Computed values

compound, system, theory, remark, result
fragmentation Ta(CH2)(CH3)(a) → Ta(CH3)(a) + CH2(a) on (10-11)-oriented ε-TaN with nitrogen termination, -, RPBE//rev-vdW-DF2, this method puts whole depositions too far uphill, reaction energy (each species adsorbed separately) -0.07 eV
"(100) crystal plane of beta-phase ZrF4, as a surface", "ligand transfer F* + AlCl(CH3)2 → CH3* + AlFCl(CH3), which hands CH3 to a top Zr atom (originally bonded to 6 F; already with 1 CH3 in place of as many F), 1.54 nm² surface cell", rev-vdW-DF2//r2SCAN+rVV10, not checked against measurements; the product has a lower form, reaction energy (from the separated reactants to the separated products) 0.94 eV; desorption energy of the gaseous product 1.38 eV
SiHCH3(ads) → SiCH3(ads) + H(ads) on Ti5Si3(0001) with mixed Si/Ti termination, -, rev-vdW-DF2, not checked against measurements; the program warned about an electronic state, reaction energy (each species adsorbed separately) -0.84 eV
the reaction Hf(CH3O)(MeCp)2(NH2)* → Hf(CH3O)(MeCp)2* + NH2* on Hf/N-terminated HfN(100), -, r2SCAN+rVV10//rev-vdW-DF2, this method puts whole depositions too far uphill, reaction energy (each species adsorbed separately) 0.45 eV
CHCHC(CC)CC(ads) → CCHC(CC)CC(ads) + H(ads) on RuAl(110) with mixed Al/Ru termination, -, rev-vdW-DF2, not checked against measurements, reaction energy (each species adsorbed separately) -0.23 eV
reaction SiH3CH3* → SiH2CH3* + H* on Si-terminated NiSi2(111) precovered with 5.2 CH3 per nm², surface cell area 1.15 nm², optB88-vdW//rev-vdW-DF2, not checked against measurements, reaction energy (each species adsorbed separately) -0.42 eV
amorphous Hf2Si2O5N2, "reaction Hf-N + HCl → Hf-Cl + H-N of one molecule with one Hf-N bond, at one 2.12 Å bond picked for a low transition state, with the attacked Hf bonded to 3 O and 2 N, and the leaving N to 1 Si and 2 Hf at angles of 99° and 135° to the bond", rev-vdW-DF2 on r2SCAN+rVV10 geometries, the same calculation in r2SCAN+rVV10 missed its lab check on reaction energies; a learned potential made the glass; the search is unsure in glasses with a metal; the attacked bond doesn't fully break, "reaction energy (from the free gas and the empty glass, negative if favourable) 0.14 eV"
the reaction Hf(Cp)* → Hf* + (Cp)* on Si-terminated HfSi(210) (axes b < c < a), -, optB88-vdW//rev-vdW-DF2, this method puts whole depositions too far uphill, reaction energy (each species adsorbed separately) 1.45 eV
reaction H2* + Br* → HBr* + H* on Sc/Si-terminated ScSi(010) (axes c < a < b), -, RPBE//rev-vdW-DF2, not checked against measurements, reaction energy (each species adsorbed separately) 2.09 eV
Si(110) surface with all other surface sites capped by H, "reaction CH3* + H* → CH4(g) (recombinative desorption) at two top atoms that face each other across a trough (Si-CH3 and Si-H), 1.25 nm² surface cell", HSE06-D3(BJ)//r2SCAN+rVV10, not checked against measurements, "reaction energy (to the separated products) 2.00 eV; reaction energy (to the adsorbed products, before desorption) 1.87 eV; desorption energy of the gaseous product 0.13 eV"
"Cl/NH-terminated β-Si3N4(0001) (6.0 Cl/nm², 6.0 NH/nm²)", "etch step (*N)2(*NH)SiCl + HF(g) + HF(g) → (*N)2SiClF + *NH2 + HF(g) (HF breaking the Si-N back bond (to *NH), with a second HF as the proton's relay), 1.50 nm² surface cell", rev-vdW-DF2//r2SCAN+rVV10, not checked against measurements; the path runs on past a lower adduct, "reaction energy (from the separated reactants to the separated products) 1.25 eV; reaction energy (from the separated reactants to the adsorbed products, before desorption) 0.97 eV; desorption energy of the gaseous product 0.28 eV"
a-Zn2SiO4, "reaction Si-O + NH3 → Si-NH2 + H-O of one molecule with one Si-O bond, at one typical 1.61 Å bond of the attacked SiO4 unit, leaving O shared by 1 Si and 2 Zn, its other bonds at 108° and 143° to this one", rev-vdW-DF2 on r2SCAN+rVV10 geometries, the same calculation in r2SCAN+rVV10 missed its lab check on reaction energies; a learned potential made the glass; other bonds change too; the search is unsure in glasses with a metal; the attacked bond doesn't fully break, "reaction energy (from the free gas and the empty glass, negative if favourable) 1.05 eV"
elementary step H2(ads) + Cl(ads) → HCl(ads) + H(ads) on Al/Co-terminated CoAl(110) at a precoverage of 7.7 Cl nm⁻², surface cell area 0.91 nm², rev-vdW-DF2, not checked against measurements; it may split as it lands, reaction energy (each species adsorbed separately) 0.27 eV
the reaction AlCl2F* → AlCl2* + F* on Al-terminated Ni2Al3(10-11), -, RPBE//rev-vdW-DF2, this method puts whole depositions too far uphill, reaction energy (each species adsorbed separately) 0.22 eV
reaction Ni(CH3CH(CH2)NC(CH3)NCH(CH3)CH3)(iPr-amd)* → Ni(iPr-amd)* + CH3CH(CH2)NC(CH3)NCH(CH3)CH3* on Ni/Si-terminated NiSi(010) (axes b < a < c), "iPr-amd: N,N'-diisopropylacetamidinate", rev-vdW-DF2, this method puts whole depositions too far uphill; the surface itself rearranges, reaction energy (each species adsorbed separately) -1.76 eV
otherwise clean GaAs(111)A-2×2, "reaction Cl* + H* → HCl(g) (recombinative desorption) at two bonded surface atoms (Ga-Cl and As-H), 1.66 nm² cell", RPBE//r2SCAN+rVV10, not checked against measurements, "reaction energy (to the separated products) 0.57 eV; reaction energy (to the adsorbed products, before desorption) 0.60 eV; desorption energy of the gaseous product -0.03 eV"
otherwise H-terminated Si0.75Ge0.25(001)-(2×1), "reaction Ge2H6(g) → GeH3* + GeH3* (dissociative adsorption) at the two atoms of one dimer (bare Si and bare Si), 2.41 nm² surface cell", r2SCAN+rVV10, not checked against measurements; one random arrangement of the alloy; other bonds change too; the product isn't quite the equation's, reaction energy (from the separated reactants to the product) -1.32 eV
non-crystalline SiC hydrogenated to 42 at.% H (cell formula Si40C44H60), "reaction Si-H + H2S → Si-SH + H2 of one molecule with one Si-H bond, one representative 1.49 Å bond, attacked Si coordinated by 2 H and 2 C, leaving H by 1 Si", rev-vdW-DF2 on r2SCAN+rVV10 geometries, the same calculation in r2SCAN+rVV10 missed its lab check on reaction energies; the glass is a bond-switching model, "reaction energy (from the free gas and the empty glass, with the by-product removed to the gas, negative if favourable) 0.17 eV"
surface reaction CH3OH* → CH3* + OH* on Ru(0001) precovered with 1.3 (Cp)/nm², surface cell area 1.59 nm², rev-vdW-DF2, not checked against measurements, reaction energy (each species adsorbed separately) -0.94 eV
surface reaction ZrF4* + SiI3* → ZrF3* + SiFI3* on an Si-terminated (021) slab of ZrSi2 (axes c < a < b), -, RPBE//rev-vdW-DF2, this method puts whole depositions too far uphill, reaction energy (each species adsorbed separately) 0.26 eV
a-WO3, "reaction W-O + H2O → W-OH + H-O of one molecule with one W-O bond, one bond chosen as representative, 1.83 Å long, coordination 6 O at the attacked W and 2 W at the leaving O, angle at that O 112°", rev-vdW-DF2 on r2SCAN+rVV10 geometries, "the same calculation in r2SCAN+rVV10 missed its lab check on reaction energies; a learned potential made the glass; its cells are open ones, with large voids; the search is unsure in glasses with a metal; the attacked bond doesn't fully break", "reaction energy (from the free gas and the empty glass, negative if favourable) 0.05 eV"
the reaction CH2CO* → CH2* + CO* on Si-terminated MnP-type RhSi(011) (axes b < a < c) precovered with 15.2 Si per nm², 1.58 nm² cell, RPBE//rev-vdW-DF2, not checked against measurements; an adsorbed state may be short-lived; the surface itself rearranges, reaction energy (each species adsorbed separately) 0.49 eV
surface reaction H2O* + Cl* → HCl* + OH* on D0₂₃-structured ZrAl3(110) terminated by Al, -, RPBE//rev-vdW-DF2, not checked against measurements, reaction energy (each species adsorbed separately) 0.46 eV
amorphous HfO2 surface with an OH density of 6.7 nm⁻², "reaction O-H* + O-HfCl3* → (O)2HfCl2* + HCl (later ligand exchange; following O-H* + HfCl4 → O-HfCl3* + HCl; the grafted Hf is bonded to one O and one OH of the surface), 1.19 nm² surface cell", RPBE//r2SCAN+rVV10, not checked against measurements; one patch of a glass that a learned potential made, "reaction energy (to the separated products, at the best site found) 0.89 eV"